First-principles data

## Nb4CoSi [P4/mcc]
r2SCAN, for the best-conducting or the mean polarisation results
remark: above a zero of ε1 at 0.60 eV that is too damped to count
lowest plasmon energy for the electric field along the most conductive direction or averaged over directions: 19.67 eV

## Fe7Co [Im-3m]
r2SCAN+rVV10, for the best-conducting or the mean polarisation results
remark: above a zero of ε1 at 2.06 eV that is too damped to count
lowest plasmon energy for the electric field along the most conductive direction or averaged over directions: 7.10 eV

## orthorhombic bismuth manganite
r2SCAN, for the best-conducting or the mean polarisation results
remark: above a zero of ε1 at 0.89 eV that is too damped to count
lowest plasmon energy for the electric field along the most conductive direction or averaged over directions: 10.77 eV

## SmAu2Si2 [I4/mmm]
r2SCAN, for the best-conducting or the mean polarisation results
remark: above a zero of ε1 at 1.65 eV that is too damped to count
lowest plasmon energy for the electric field along the most conductive direction or averaged over directions: 15.26 eV

## NbTe5 [Cmcm]
r2SCAN, for the best-conducting or the mean polarisation results
remark: above a zero of ε1 at 1.41 eV that is too damped to count
lowest plasmon energy for the electric field along the most conductive direction or averaged over directions: 17.91 eV

## Ho2Al3Si2 [C2/m]
r2SCAN, for the best-conducting or the mean polarisation results
remark: above a zero of ε1 at 0.94 eV that is too damped to count
lowest plasmon energy for the electric field along the most conductive direction or averaged over directions: 15.80 eV

## Ti4GeN3 [P63/mmc], wavelength: 633, thickness: 10
PBEsol, for the best-conducting or the mean polarisation results
remark: above a zero of ε1 at 0.70 eV that is too damped to count
lowest plasmon energy for the electric field along the most conductive direction or averaged over directions: 15.31 eV

## Zr2InN [P63/mmc]
r2SCAN, for the best-conducting or the mean polarisation results
remark: above a zero of ε1 at 0.67 eV that is too damped to count
lowest plasmon energy for the electric field along the most conductive direction or averaged over directions: 14.50 eV

## A15 V3Pt, wavelength: 633, thickness: 10
r2SCAN, for the best-conducting or the mean polarisation results
remark: above a zero of ε1 at 0.36 eV that is too damped to count
lowest plasmon energy for the electric field along the most conductive direction or averaged over directions: 11.19 eV

## Sr3Pd2Au3 [P-62m]
r2SCAN, for the best-conducting or the mean polarisation results
remark: above a zero of ε1 at 5.65 eV that is too damped to count
lowest plasmon energy for the electric field along the most conductive direction or averaged over directions: 7.42 eV

## Mn6RhPt [P4/mmm]
r2SCAN, for the best-conducting or the mean polarisation results
remark: above a zero of ε1 at 0.66 eV that is too damped to count
lowest plasmon energy for the electric field along the most conductive direction or averaged over directions: 10.84 eV

## Ti5MnSb2 [I4/mcm]
r2SCAN, for the best-conducting or the mean polarisation results
remark: above a zero of ε1 at 1.04 eV that is too damped to count
lowest plasmon energy for the electric field along the most conductive direction or averaged over directions: 17.89 eV